Simulation summary

Compound, Space group, Theory, Theoretical E_g^dir [eV]
trigonal ZnIn2SnO6, P-3m1, r²SCAN+rVV10, 1.64
rhombohedral ScInO3, R-3, DFT-HSE06, 5.09
orthorhombic Tl2TeO6, Pbcn, DFT-HSE06, 0.91
tetragonal lithium iron arsenate, I-4, r²SCAN+U, 2.32